DFT results

RPBE on r2SCAN geometries gives Ni at the N position (NiN) in cubic titanium(III) nitride (#225) (remark: not checked against measurements) a dissolution energy of Ni with bulk Ni and N<sub>2</sub> as reference states of 4.65 eV.
RPBE on r2SCAN geometries gives Ru at an interstitial site (Ru<sub>i</sub>) in hexagonal molybdenum monophosphide (#187) (remark: not checked against measurements) a dissolution energy of Ru, referenced to bulk Ru of 5.27 eV.
r2SCAN+rVV10 on r2SCAN geometries gives an interstitial Cu solute atom in hydrogenated amorphous silicon carbonitride SiCN:H (39% H) (charge state q = -1, electron chemical potential at midgap, average over the cells' most stable sites) (remark: not checked against measurements; the glass is a bond-switching model) an E<sub>sol</sub> (ref. bulk Cu) of 1.75 eV and an E<sub>sol</sub> vs. isolated Cu atom of -2.38 eV.
r2SCAN meta-GGA gives N at an interstitial site (N<sub>i</sub>) in cubic platinum dialuminide (#225) (ground-state configuration, N adjacent to 4 Al and 1 Pt, N<sub>2</sub> gas as the N reservoir) (remark: not checked against measurements; a lower, broken-up form of the interstitial isn't counted) a dissolution energy neglecting zero-point vibrations of 1.20 eV and a ZPE-corrected solution energy of 1.21 eV.
rev-vdW-DF2 on r2SCAN+rVV10 geometries gives one He atom in amorphous Nb2O5 (at one cell's lowest site, centred 2.65 Å from the nearest atom of the undisturbed glass, closest contact He to O 2.68 Å) (remark: not checked against measurements; a learned potential made the glass) an incorporation energy relative to the isolated gas species (negative if bound) of 0.01 eV.
RPBE on rescaled r2SCAN geometries predicts that the V_C–B complex in hexagonal titanium aluminum carbide (Ti<sub>2</sub>AlC) (#194) (B coordinated by 6 Ti, vacancy formation energy included, referenced to α-rhombohedral B and elemental C) (remark: not checked against measurements) has a dissolution energy neglecting zero-point vibrations of 1.43 eV.
PBEsol on r2SCAN geometries gives Mo at the Si position (MoSi) in orthorhombic nickel monosilicide (#62) (remark: not checked against measurements) a Mo impurity formation energy, referenced to bulk Mo and bulk Si of 3.00 eV.
PBE0-D3(BJ) on r2SCAN+rVV10 geometries gives one H2O molecule in amorphous organosilicate dielectric (SiCOH) containing one -CH3 group per silicon atom (simulated as Si<sub>22</sub>C<sub>22</sub>O<sub>33</sub>H<sub>66</sub>) (site of lowest insertion energy in one supercell, nearest atom of the unperturbed glass 2.72 Å from its center, tightest contact H–O 2.14 Å) (remark: not checked against measurements; the glass is a bond-switching model) an incorporation energy relative to the isolated gas species (negative if bound) of -0.50 eV.
PBEsol on r2SCAN geometries predicts that amorphous TiSi with one added Mo atom (largest-void insertion with ionic relaxation, mean of the per-site values) (remark: not checked against measurements; a learned potential made the glass) has an E<sub>sol</sub> (ref. bulk Mo) of 0.13 eV.
DD-PBE0 on r2SCAN geometries gives amorphous GeSe<sub>2</sub> with one added Co atom (charge state q = +1, electron chemical potential at midgap, average over the cells' most stable sites) (remark: not checked against measurements; a learned potential made the glass; the guest binds to a flaw of the glass in some cells; the glass settled further in some cells) an E<sub>sol</sub> vs. isolated Co atom of -3.71 eV.
PBEsol on r2SCAN geometries predicts that amorphous Ta<sub>2</sub>O<sub>5</sub> with one added Ru atom (charge state q = +1, electron chemical potential at midgap, average over the cells' most stable sites) (remark: not checked against measurements; a learned potential made the glass) has an E<sub>sol</sub> (ref. bulk Ru) of 2.03 eV and an E<sub>sol</sub> vs. isolated Ru atom of -5.74 eV.
r2SCAN meta-GGA predicts that Ag on Ru's site in Ru (P63/mmc) (remark: not checked against measurements) has a dissolution energy of Ag, referenced to bulk Ag of 2.00 eV.
r2SCAN meta-GGA predicts that amorphous Zr<sub>2</sub>Al<sub>2</sub>O<sub>7</sub> with one added K atom (charge state q = +1, electron chemical potential at midgap, average over the cells' most stable sites) (remark: not checked against measurements; a learned potential made the glass) has an E<sub>sol</sub> (ref. bulk K) of -0.71 eV and an E<sub>sol</sub> vs. isolated K atom of -1.55 eV.
r2SCAN+rVV10 predicts that one HCl molecule in amorphous carbon hydrogenated to 36 at.% H (model composition C<sub>96</sub>H<sub>54</sub>) (most favorable site in one cell, center to nearest glass atom 2.35 Å before insertion, shortest contact after insertion 2.25 Å for H–H) (remark: not checked against measurements; the glass is a bond-switching model; for the intact gas, which may also react with the glass) has an incorporation energy relative to the isolated gas species (negative if bound) of -0.33 eV and a ZPE correction to the solution energy of 0.05 eV.
PBEsol on r2SCAN geometries gives amorphous Ru<sub>37</sub>Ta<sub>37</sub>N<sub>26</sub> with one added Cu atom (largest-void insertion with ionic relaxation, mean of the per-site values) (remark: not checked against measurements; a learned potential made the glass) an E<sub>sol</sub> (ref. bulk Cu) of 1.02 eV.
r2SCAN+rVV10 on rescaled r2SCAN geometries predicts that O at an interstitial site (O<sub>i</sub>) in cubic cobalt monoaluminide (#221) (ground-state configuration, O adjacent to 2 Co and 4 Al, O<sub>2</sub> gas as the O reservoir) (remark: not checked against measurements; run without spin, though r2SCAN would give the crystal moments) has a dissolution energy neglecting zero-point vibrations of 0.05 eV and a solution energy with zero-point vibrational energy (ZPVE) evaluated at the r2SCAN level of 0.07 eV.